DFT results

At the r2SCAN meta-GGA level, Na2LiBi3S6 in C2/m (remark: doubtful: the cell and its end members may not have kept one structure) shows a formation energy referenced to the R-3m phases of NaBiS2 and LiBiS2 of 5.778 meV atom⁻¹.